DFT results

| formula | case | theory | remark | change in formation energy at +2% biaxial strain in the (001) plane in the most favourable orientation (charge 0) [meV] | change in formation energy at +1% strain under uniaxial stress along [110] in the most favourable orientation (charge 0) [meV] |
|---|---|---|---|---|---|
| germanium (Ge) | complex formed by a substitutional In dopant and F at an interstitial site, in its lowest form at each charge | HSE06 hybrid DFT | it may have changed its form | -334 | -108 |